Calculated properties

crystal & symmetry & system & functional & isotropic ¹¹B hyperfine coupling a [MHz] & axial ¹¹B hyperfine coupling b (A∥ = a + 2b) [MHz] & quadrupole coupling eQVzz/h of ¹¹B [MHz] & net spin on the atom (in its Voronoi cell) [electrons] \\
\hline
BN & F-43m, No. 216 & O_{N}–V_{B} center, charge 0, spin 1, about C3v symmetry, nucleus: B with 4 N at 1.56 Å, 2.88 Å from the atom with the most spin, mean of 6 alike & DD-PBE0 on HSE06 geometries & -0.95 & 0.36 & -0.04 & -0.002 \\